DFT results

A sheet of Mo$_{2}$S$_{3}$Se (in the Ge$_{2}$S$_{3}$Se lattice) was studied in PBEsol (remark: doubtful), where its E$_{vac}$ − E$_{F}$ equals 5.69 eV. V2O5 (Cmmm) was studied in MACE-MPA-0 (machine-learned potential), where its lowest zone-center optical phonon frequency (negative if imaginary) equals -391.4 1/cm. Within PBE, ZnCo (P6/mmm) (antiferromagnetic order between adjacent (0001) planes) is found to have a V/N of 14.6 Å³/atom. Within PBEsol, Ga$_{2}$InAlO$_{6}$ (Cm) (remark: doubtful) is found to have a hole effective mass (harmonic mean over directions) of 0.754 m_0. Within PW91, Pb$_{4}$SnSi (P3m1) (at 4.5 GPa) is found to have a DOS within ~0.4 eV of E$_{F}$ of 0.267 states/eV per atom. SnGe$_{4}$C (P3m1) was studied in PBE, where its lowest zone-center optical phonon frequency (negative if imaginary) equals 43.46 1/cm. PbCdSSe (P3m1) (+0.5% uniaxial strain along [11-20]) was studied in PET-MAD-S 1.6 (machine-learned potential), where its total energy per atom referenced to zero strain equals 0.086 meV/atom and its uniaxial tensile stress (negative in compression) equals 0.253 GPa. AlIn$_{3}$P$_{2}$N$_{2}$ (Cm) was studied in HSE06, where its computed bandgap energy equals 0.00 eV. Within PET-OMat-S (machine-learned potential), In$_{2}$PtLu (P4/mmm) is found to have a lowest zone-center optical phonon frequency (negative if imaginary) of 39.41 1/cm. Within PBE, WMo3Se8 (Pmm2) (+1.2% shear strain between [100] and [010]) is found to have a computed bandgap energy of 0.76 eV. Within RPBE, TaScO$_{4}$ (P$\bar{4}$m2) is found to have a heat of formation of -2.85 eV/atom. MnMgSe$_{2}$ (P$\bar{4}$m2) was studied in SevenNet-0+D3(BJ) (machine-learned potential), where its Voigt–Reuss–Hill shear modulus equals 11.08 GPa, its VRH-averaged elastic modulus E equals 30.76 GPa, its highest Gamma-point phonon wavenumber of the calculated cell equals 254.8 1/cm, its VRH Poisson's ratio equals 0.388, its polycrystalline longitudinal elastic wave velocity v$_{l}$ equals 3.954 km/s and its transverse elastic wave velocity in the polycrystal equals 1.690 km/s. AlGa$_{3}$In$_{2}$P$_{6}$ (Cm) was studied in PBEsol, where its heat of formation equals -0.13 eV/atom. NiPt$_{4}$Mo$_{2}$Si$_{5}$ (Pm) (-1% uniaxial strain parallel to [001]) was studied in r²SCAN, where its DOS within ~0.4 eV of E$_{F}$ equals 0.440 states/eV per atom, its total energy per atom referenced to zero strain equals 0.914 meV/atom and its uniaxial tensile stress (negative in compression) equals -1.967 GPa. K$_{3}$Sb$_{2}$Cl$_{9}$ (P321) (+3% equibiaxial strain in (0001)) was studied in r²SCAN, where its lattice parameter a equals 7.746 Å, its unit cell dimension c equals 9.025 Å, its ρ equals 2.407 g/cm3, its avg. NN distance r$_{NN}$ equals 2.731 Å, its shortest K–neighbor distance in the first coordination shell equals 3.086 Å and its distance from potassium to the furthest atom in its first coordination sphere equals 3.476 Å. Sn$_{5}$SSe$_{4}$ (R$\bar{3}$m) was studied in PET-OMat-S (machine-learned potential), where its V/N equals 27.2 Å³/atom.